a free-standing (001) film of 8 cation layers cut from polar orthorhombic (Pca21) ZrO2, polar axis c, with 1 × (F⁻ added on the positive face and O replaced by F on the negative face) per 27 Å² cell
functional: HSE06 on r2SCAN+rVV10 geometries
remark: not checked against measurements; the k-mesh can miss a band edge
ionization potential (IP) on the positive-polarization side: 7.20 eV
ionization potential (IP) of the negative polar face: 8.06 eV
electron affinity of the positive polar surface: 2.28 eV
E$_{ea}$ (negatively polarised face): 3.14 eV
calculated band gap (counting any surface states): 4.92 eV

free-standing (001) slab of monoclinic (P21/c) Hf$_{0.5}$Zr$_{0.5}$O$_{2}$ with 8 cation layers, bare, with alternating planes of hafnium and zirconium
functional: HSE06 on r2SCAN+rVV10 geometries
remark: this method missed its lab check; the k-mesh can miss a band edge
ionization energy from the bulk VBM at the surface with the higher vacuum level: 8.46 eV
bulk-referenced ionization potential on the side with the lower vacuum level: 8.29 eV

polar o-phase (Pca21) HfO$_{2}$ (101) film with 8 layers of metal ions and vacuum on both sides, polar c axis, 2 O replaced with F (2 F per O) on each face of a 36 Å² surface cell
functional: one-shot HSE06 on r2SCAN+rVV10 orbitals and geometries
remark: not checked against measurements; it may have no barrier to the lower form; only metastable; the k-mesh can miss a band edge
ionization potential (IP) on the positive-polarization side: 8.81 eV
ionization potential (IP) of the negative polar face: 10.45 eV
electron affinity of the positive polar surface: 3.61 eV
E$_{ea}$ (negatively polarised face): 5.24 eV
calculated band gap (counting any surface states): 5.21 eV